We ran r²SCAN on cubic CuNi4Ti in F-43m, No. 216 and found that its average atomic basin volume of titanium from Bader analysis is 9.7 Å^3, its average atomic basin volume of nickel from Bader analysis is 11.8 Å^3 and its average atomic basin volume of copper from Bader analysis is 12.6 Å^3. When triclinic CoC2O4·4H2O in P-1, No. 2 is calculated with r2SCAN+U+rVV10, the occupation n_3d per Co atom is 7.2, the occupied Co 3d band center relative to the valence band maximum is -1.88 eV, the occupation n_1s per H atom is 0.4, the occupied H 1s band center relative to the valence band maximum is -7.45 eV, the occupation n_2p per C atom is 1.9 and the occupied C 2p band center relative to the valence band maximum is -6.94 eV.